DFT results

DFT (r2SCAN) predicts that BaPd₆In₁₂ (R3̄m, no. 166) has an average volume per atom of 22.4 Å³/atom.
DFT (r2SCAN) predicts that Ba₇EuIr₂O₁₂ (R32, no. 155) has an average volume per atom of 17.0 Å³/atom.
DFT (r2SCAN) predicts that Y₂Ni₄Ga₃Ge (P4̄m2, no. 115) has an average volume per atom of 15.9 Å³/atom.
DFT (r2SCAN) predicts that YCoIrB2 (I-4m2) has an average volume per atom of 13.0 Å³/atom.
DFT (r2SCAN) predicts that Pt6Ga8Al (R-3) has an average volume per atom of 16.3 Å³/atom.
r²SCAN+rVV10 predicts that RbP5 (Pmc21) has an average volume per atom of 25.2 Å³/atom.
DFT (r2SCAN) gives Ba₂AgGa₄Si₃ (P4̄m2, no. 115) an average volume per atom of 21.9 Å³/atom.
DFT (r2SCAN) gives ZrFeIr₄Zn₂ (P4/mmm, no. 123) an average volume per atom of 14.5 Å³/atom.